PET-MAD-S 1.6 (machine-learned potential) gives rhombohedral PdAu [R-3m, rhombohedral] a wavenumber of the lowest-lying optical phonon at the Brillouin zone centre (negative if imaginary) of 92.08 cm-1.